(0001)-oriented wurtzite-type Al0.67Sc0.33N between Ru(0001) electrodes at zero bias, 8 cation planes thick, ordered alloy with zigzag chains of the rarer cation, hcp Ru strained to fit the film, abrupt single-domain model, with 1/3 N removed for each outermost cation at its top interface, polarized away from the top interface
functional: LDA on r2SCAN+rVV10 geometries
remark: the same calculation in HSE06 missed its lab check
electron barrier (interface that the polarization points away from): 1.01 eV
electron barrier (interface that the polarization points toward): 1.42 eV
hole barrier (interface that the polarization points away from): 1.78 eV
hole barrier (interface that the polarization points toward): 1.38 eV

O_i near the o-Hf0.5Zr0.5O2(100)/a-Al2O3 interface, 4.4 Å from interface 1 in a-Al2O3, bonded to 3 Al for q = 0 and to 3 Al for q = -2
functional: hybrid DFT (HSE06)
remark: one site in one model; the defect moves or rebonds away from this site; not converged with the cell's size; its depth differs with its charge; this method missed its lab check; includes rebonding
mass-weighted displacement ΔQ between the charge states (0/-2): 21.3 amu^½ Å

Mo(110) surface with a 1/2 ML (2×1) oxygen overlayer in threefold sites, C atom (in C4H9O; bonded to O and 3 C) of reacted Hf(OtBu)4 (split into C12H27HfO3 (on O) and C4H9O (on Mo)), surface coverage 0.55 nm⁻²
functional: PBEsol ΔSCF on r2SCAN+rVV10 geometries
remark: its lab check passed, but had no case like this; other products may be lower
core-level C 1s binding energy (from the Fermi level, calibrated to one measured line): 286.09 eV

Ru(CO)5(ads) → Ru(CO)4(ads) + CO(ads) on RuAl(100) (Al termination, Al precoverage 14.9 nm⁻²), periodic surface cell of 1.61 square nanometres
functional: harmonic transition-state theory on RPBE//rev-vdW-DF2
remark: the surface itself rearranges; the layer is metastable; may be too fast, as any rise to the separated fragments isn't counted; further bonds break past the saddle
log10 of the reaction probability per collision from the gas (300 °C): -8.8

a-SiO2 (4.1 OH/nm²), reaction O-H* + SiI4 → O-SiI3* + HI (first ligand exchange), computational cell spanning 1.45 nm^2
functional: transition-state theory on HSE06-D3(BJ)//r2SCAN+rVV10 with a ωB97M-V cluster correction
remark: r2SCAN+rVV10 missed its lab check on barriers; one patch of a glass that a learned potential made
log10 of the rate constant of crossing the barrier in s⁻¹ (from the adsorbed state, 400 °C): 1.4

HfO2(001) (monoclinic, aminated, 3.8 bridging NH2 + 3.8 bridging OH per nm²), C atom (in C7H5CoO2; bonded to O and Co, and to N of the surface) of reacted CoCp(CO)2 (turned into C7H7CoNO2 (with NH2 from the slab, on Hf)), surface coverage 0.95 nm⁻²
functional: r2SCAN on r2SCAN+rVV10 geometries
remark: the surface is metastable, as it has a lower form; other products may be lower
Bader charge of C (ground state): 1.21 e

interfacial Mg at coincident Mo(110)/w-AlN(000-1) (N-terminated), interfacial solute density of one atom per 0.84 nm², 6:5 surface cells in coincidence at 19.5°, AlN side strained by 1.4% and -0.6%
functional: DFT (r2SCAN)
remark: this method missed its lab check; an idealized interface, with no sites tried inside the AlN
Rice-Wang change in the work of separation per solute atom (negative if embrittling) (solute on the Mo fracture surface): -0.12 eV
change in the work of separation per area (solute on the Mo fracture surface): -0.02 J/m²

the reaction N2H4* → 2 NH2* on Ir(111) precovered with 2.9 CH2CHCH2 per nm², 1.03 nm² cell
functional: harmonic transition-state theory on RPBE//rev-vdW-DF2
remark: the layer rearranges into a higher form than its reference, and a lower one may exist; any barrier to entering the layer is left out
log10 of the reaction probability per collision from the gas (300 °C, if the layer doesn't block it): -9.4

amorphous In-Zn oxide (In:Zn = 2:1), H atom (neighbours In at 1.91 Å (which has 3 O), In at 1.93 Å (5 O); nearest O at 2.67 and 2.69 Å) at an O vacancy with one H 2.5 Å away (charge -1; as H on metal; the missing O was bonded to 4 In; the metals nearest to the vacant site are In at 1.6 Å, In at 1.9 Å, In at 2.4 Å, In at 2.6 Å and Zn at 3.6 Å)
functional: DFT (r2SCAN)
remark: such values missed their lab check, which had only other elements; a learned potential made the glass; it may ionize in a larger cell; metals trap two of the electrons, and in HSE06 such forms are almost never as stable as charge +1
quadrupole coupling C_Q of ²H: 0.040 MHz
field-gradient asymmetry η: 0.44

bilayer of GaSe-type GaInTe2 (Te-In-Ga-Te from the bottom) on GaSe-type GaInTe2 (Te-Ga-In-Te from the bottom) in AbbA BaaB stacking, site letters run upward through the stack, cations lowercase and anions uppercase
functional: rev-vdW-DF2 with spin-orbit coupling
remark: not checked against measurements
valence band maximum relative to the vacuum above (at 0.18 of the way from Γ to M): -5.041 eV
share of the valence band maximum on layer 1 from the bottom: 50 %
share of the valence band maximum on layer 2 from the bottom: 50 %
conduction band minimum relative to the vacuum above (at Γ): -4.324 eV
share of the conduction band minimum on layer 1 from the bottom: 50 %
share of the conduction band minimum on layer 2 from the bottom: 50 %

bare Co(0001), Cl atom (bonded to Ta) of intact adsorbed TaCl5, coverage 1.19 per nm²
functional: r2SCAN on r2SCAN+rVV10 geometries
remark: a charge-transfer final state, so the main line may lie higher
Bader charge of Cl (with the core hole, counting its charge): 0.02 e
adsorbate's gain of Bader electrons with the core hole (which overstates the charge transfer): 0.88

trigonal Pt2Al3 (P-3m1, no. 164)
functional: PBEsol on rescaled r2SCAN geometries
remark: not checked against measurements
bulk ballistic conductance per area at 300 K (along [01-1-1]): 0.446 ×10¹⁵ S/m²

substitutional C on Si sites at the WSi2(110)/TaN(0001) interface (tetragonal WSi2, Ta-terminated WC-type TaN), minimum-energy site, areal solute density 1/0.71 nm⁻², commensurate 4:9 surface cells, θ = 0.2°, ε(TaN) = 3.1%, 2.3%
functional: DFT (r2SCAN)
remark: an idealized interface, with no sites tried inside the TaN
shortest C-Si distance from the solute: 1.89 Å
shortest C-Ta distance from the solute: 2.18 Å
shortest C-W distance from the solute: 2.32 Å
Bader charge of the C solute: -1.92 e
Voronoi volume of the C solute: 12.5 Å³

first intermediate in the aqueous cleavage of the Si-O bond of Si(OH)F2-OSi(OH)3 (a cluster model of SiO2) by HF with H3PO4, 3 further explicit waters, etchant at 1 mol/L, its parts already together, associative path; at this point: adduct
functional: ωB97M-V/SMD//B3LYP-D4
Si-O Wiberg bond order (bond to the leaving group): 0.66
intrinsic atomic orbital charge on the central Si: 2.01 e
intrinsic atomic orbital charge on the leaving O: -1.02 e

C-type yttrium(III) oxide, Hf atom occupying an Y lattice site (Hf_Y), net charge 0, electron spin 1/2, host Y site with 6 bonds to O averaging 2.28 Å, symmetry close to C1
functional: r2SCAN on HSE06 geometries
net spin on all the Hf atoms: 0.01 electrons
net spin on all the O atoms: 0.40 electrons
net spin on all the Y atoms: 0.60 electrons

zircon-type hafnium(IV) silicate, Al atom occupying a Si lattice site next to a Ti atom occupying a Hf lattice site (Al_Si–Ti_Hf), charge +2, spin 3/2, about C1 symmetry, nucleus: Al with 4 O at 1.69 to 1.81 Å, part of the defect, 1.81 Å from the atom with the most spin
functional: hybrid DFT (HSE06)
remark: the isotropic part lacks core polarization
isotropic ²⁷Al hyperfine coupling a: -14.2 MHz
axial ²⁷Al hyperfine coupling b (A∥ = a + 2b): -0.44 MHz

reaction Al(dmap)Cl* → AlCl* + dmap* on Al/Cu-terminated η2-CuAl(001) (axes b < c < a), dmap: 1-dimethylamino-2-propoxide
functional: r2SCAN+rVV10//rev-vdW-DF2
remark: the same calculation in rev-vdW-DF2 missed its lab check; DFT didn't follow the whole path
activation barrier from the adsorbed reactant: 1.56 eV

Sb2Te3, recoiling Sb atom, tetradymite structure, bonded to 6 Te, 140-atom cell at 0 K, at r2SCAN+rVV10's lattice, kicked along [-0.84 1 -0.16 -0.28], 14° from pointing at a bonded neighbour, on a line that passes 0.8 Å from the Te atom 3.1 Å ahead, one trajectory after a recoil of 10.9 eV
functional: DFT (r2SCAN)
remark: not checked against measurements
energy stored in the relaxed damage: 1.11 eV

rutile tin(IV) oxide, Ga atom occupying a Sn lattice site next to a Ga atom occupying a Sn lattice site (Ga_Sn–Ga_Sn), ground-state configuration in each charge state
functional: DFT (r2SCAN)
remark: the pair may not be bound; not checked against measurements
relaxation volume (charge -2, Fermi level at the valence band top): -7.7 Å³
relaxation volume (charge -2, Fermi level at the conduction band bottom): -24.8 Å³
slope of the formation energy with tensile biaxial strain in the (001) plane (charge -2, Fermi level at the valence band top): 65 meV/%
slope of the formation energy with tensile strain under uniaxial stress along [100] (charge -2, Fermi level at the valence band top): 13 meV/%

a CuInP2S6-type monolayer of AgScP2Se6, relaxed from a polar start, dipole pointing up
functional: HSE06 on r2SCAN+rVV10 geometries
remark: not checked against measurements; it has no polar well
valence band maximum relative to the vacuum above (at M): -6.311 eV
conduction band minimum relative to the vacuum above (at K): -3.743 eV

amorphous Ga-Zn oxide (Ga:Zn = 5:1), Ga atom (bonded to 4 O; 3.61 Å from the defect) at an O vacancy (charge 0; the missing O was bonded to 3 Ga; nearest metals Ga at 1.4 Å, Ga at 1.6 Å, Ga at 2.6 Å, Ga at 3.3 Å and Ga at 3.3 Å)
functional: DFT (r2SCAN)
remark: such values missed their lab check; a learned potential made the glass; includes a lasting rearrangement of the glass; the sign means little, as η is near 1
quadrupole coupling C_Q of ⁷¹Ga: 12.5 MHz
field-gradient asymmetry η: 0.98

gaseous TaH2, name: tantalum dihydride
functional: G0W0@ωB97X-D3(BJ)//ωB97X-D3(BJ)
remark: not checked against measurements; a ground state's spin is unsure
binding energy of occupied level 1 (counted from the highest, with levels of like energy grouped): 7.4 eV
binding energy of occupied level 2 (counted from the highest, with levels of like energy grouped): 7.6 eV
binding energy of occupied level 3 (counted from the highest, with levels of like energy grouped): 8.1 eV
binding energy of occupied level 4 (counted from the highest, with levels of like energy grouped): 10.2 eV
binding energy of occupied level 5 (counted from the highest, with levels of like energy grouped): 10.5 eV
binding energy of occupied level 6 (counted from the highest, with levels of like energy grouped): 11.5 eV

ordered inverse spinel dizinc stannate (P4122, no. 91), Al atom occupying a Sn lattice site (Al_Sn)
functional: DFT (r2SCAN)
distance from the Al atom to its nearest neighbour, O (charge +1): 1.85 Å
displacement of the Al atom from the lattice site (charge +1): 0.27 Å
distance from the Al atom to its nearest neighbour, O (charge 0): 1.91 Å
displacement of the Al atom from the lattice site (charge 0): 0.07 Å
distance from the Al atom to its nearest neighbour, O (charge -1): 1.89 Å
displacement of the Al atom from the lattice site (charge -1): 0.02 Å

free-standing (100) slab of nonpolar orthorhombic (Pbcn) ZrO2 with 6 cation layers, indexed with a = 5.0 Å, b = 5.6 Å, c = 5.2 Å, 1 × (O → NH) per 29 Å² on each surface
functional: r2SCAN+rVV10
remark: not checked against measurements; the Pbcn crystal isn't quite a minimum; it may have no barrier to the lower form; only metastable
effective coordination number in cation layer 1 (counted from the surface, mean of both faces): 4.7
effective coordination number in cation layer 2 (counted from the surface, mean of both faces): 6.2
effective coordination number in cation layer 3 (counted from the surface, mean of both faces): 5.8